Computed values

* ZnSiO3 (Ibam), Ga substituting for Si, 1 in 12: hybrid DFT (HSE06) (remark: doubtful: it includes the strain energy of another functional's geometry) substitution energy 6.24 eV
* Ca2 S1 Se3 Sr4 Te2 (#12): hybrid DFT (HSE06) mean distance from Ca to its 6 nearest neighbours 3.125 Å, mean distance from Sr to its 6 nearest neighbours 3.161 Å
* In6 Mg1 Zr5 (#2): hybrid DFT (HSE06) density of states within about 0.4 eV of the Fermi level 0.446 states/eV per atom
* W4Mo3 (C2/m), (110) surface, 13.0 Å film: EAM (force field) surface energy 2.73 J/m2
* Cs1 K1 O4 Pt2 (#38), (010)-oriented surface, 12.7 Å slab: DFT (r2SCAN) mean distance to the nearest neighbour 2.173 Å, distance between the film's outermost nuclei 10.37 Å, shortest distance between two atoms 1.951 Å
* Mo1 Rh2 Zn1 (#123), (110)-oriented surface, 5.9 Å slab: TM density of states within about 0.2 eV of the Fermi level 1.066 states/eV per atom
* Hf3Si2 (P4/mbm), Cd substituting for Hf (6-fold site), 1 in 18: MVS density of states within about 0.4 eV of the Fermi level 0.468 states/eV per atom
* Ag1 Cd2 Cu3 Si2 Te8 (#5): hybrid DFT (HSE06) energy of formation -0.30 eV/atom
* Mo1 Rb4 S4 (#215): DFT (r2SCAN) lattice constant a 6.679 Å
* Ag1 Mg5 Rh1 (#123), neutral Rh-site vacancy (V$_\text{Rh}$), 28 atoms per supercell, pure elements as reference: DFT (r2SCAN) defect formation energy 2.05 eV
* Ca2Pd3Al4Ge (P-4m2), Sr substituting for Ca, 1 in 8: GAM density of states within about 0.4 eV of the Fermi level 0.454 states/eV per atom
* BaSrSn2Zn2Sb4 (Cm): MACE-MPA-0 (machine-learned potential) bulk modulus 34 GPa